Ti₄Rh₄AsP₃ [P4̄3m, no. 215]
functional: PBEsol
calculated minimum vertical band gap: 0.792 eV